First-principles data

compound; symmetry; case; method; remark; result
surface reaction CH2C(O)CCHC(ads) + O(ads) → CHC(O)CCHC(ads) + OH(ads) on Ir(100); -; -; harmonic transition-state theory on optB88-vdW//rev-vdW-DF2; "the same calculation in rev-vdW-DF2 missed its lab check on barriers; a lower path, on which other bonds change too, may exist"; "log10 of the forward rate constant in s⁻¹ (200 °C, per site at unit coverages) 3.0; log10 of the forward rate constant in s⁻¹ (300 °C, per site at unit coverages) 4.9; log10 of the forward rate constant in s⁻¹ (400 °C, per site at unit coverages) 6.2; log10 of the backward rate constant in s⁻¹ (300 °C, per site at unit coverages) 0.7"
reaction MoCp(CO)2(NO)(g) + 4 H2(g) → Mo(s) + HCN(g) + 3 CO(g) + 3 CH4(g); -; -; ωB97M-V with measured sublimation enthalpies; this method missed its lab check; reaction enthalpy at 298 K -2.98 eV
Zr at the coincidence interface of Ru(0001) with bcc Ta(110); -; one solute atom per 0.76 nm², matched at 6:5 surface cells, rotated by 19.5°, Ta strained by 0.2% and -1.8%; DFT (r2SCAN); "not checked against measurements; an idealized interface, with no sites tried inside the Ta; the conductor would break within itself first"; free-surface segregation energy from a substitutional site in bulk Ru (negative if bound) (solute on the Ru fracture surface) -1.41 eV
cubic nickel disilicide; Fm-3m; Mo atom occupying a Si lattice site; optB86b-vdW on r²SCAN geometries; not checked against measurements; solution energy (against bulk Mo and bulk Si) 1.17 eV
Cu(111)/bcc Ta(110) CSL heterointerface containing Ga; -; one impurity atom per 0.78 nm², near-coincidence match of 14:10 surface cells, in-plane rotation 10.2°, misfit accommodated by straining the tantalum 3.1% and -2.7%; DFT-PBEsol; "not checked against measurements; an idealized interface, with no sites tried inside the Ta"; segregation energy from a substitutional site in bulk Cu (negative if bound) (most stable site) -0.14 eV
Al–As bond oxidation in Al(OH)2(H2O)-AsH2 (AlAs cluster model) by aqueous H2O2; -; stepwise oxidation mechanism, 3 additional explicit waters, etchant concentration 1 mol/L; PBE0-D3(BJ)/SMD//B3LYP-D4; "this method missed its lab check; the change with temperature is unreliable; the metal has fewer neighbors than in many solids, so may react far more easily than its film; the metal may hold too few waters; ωB97M-V's barriers on metals are below measured ones"; log10 of the Eyring rate per bond in s⁻¹ (80 °C, 1 mol/L of etchant) 5.5
rhombohedral LAO; -; Hf atom occupying an Al lattice site complexed with a Mg atom occupying an Al lattice site, q = 0; DFT (r2SCAN); such values missed their lab check; initial-state O 1s binding-energy shift from the perfect crystal (one atom 3.9 Å from the defect's centre, the higher in value of 2 sorts there) 0.37 eV
c-boron nitride; -; Mg atom occupying a B lattice site complexed with a Si atom occupying a B lattice site, q = +1, S = 1/2, approximate Cs symmetry; PBEsol on HSE06 geometries; -; "net spin on all the B atoms 0.04 electrons; net spin on all the Mg atoms 0.02 electrons; net spin on all the N atoms 0.94 electrons; net spin on all the Si atoms 0.00 electrons"
monoclinic hafnia; -; Al atom occupying a Hf lattice site complexed with a W atom occupying a Hf lattice site, charge -1, spin 1, about C1 symmetry, nucleus: W with 7 O at 2.04 to 2.20 Å, part of the defect and with the most spin; PBEsol on HSE06 geometries; -; net spin on the atom (in its Voronoi cell) 1.380 electrons
hexagonal silicon carbide; P63mc; substitutional Si on the C site at the C-core 90° Shockley partial in the basal plane, 4H polytype, Burgers vector 1/3⟨1-100⟩, line along ⟨11-20⟩, glide plane (0001), core structure: glide set, with the single-period reconstruction, one defect per 12.3 Å of line; DFT (r2SCAN); -; "distance from Si to its nearest atom (in the bulk, charge 0) 2.15 Å; Löwdin charge of Si (in the bulk, charge 0) -0.21 e; relaxation volume (in the bulk, charge 0) 15.7 Å³"
B(CH3)3 + N2H4 → B(CH3)2(NHNH2) + CH4 TS (protolysis, gas phase); -; on the singlet potential energy surface; ωB97X-D3(BJ); -; "H-C distance (forming bond) 1.37 Å; H-C Mayer bond order (forming bond) 0.44"
orthorhombic hafnium disilicide; Cmcm; freestanding 1.09-nm-thick (001)-oriented thin film, 6-atomic-layer film with current flowing along [1-10] at 300 K; RPBE on rescaled r²SCAN geometries; not checked against measurements; "ballistic conductance per width 4.06 G₀/nm; ballistic conductance per cross-sectional area 0.285 ×10¹⁵ S/m²; ratio to the bulk's ballistic conductance per area 1.14; ratio to the bulk's conductivity (at the same constant relaxation time) 1.35"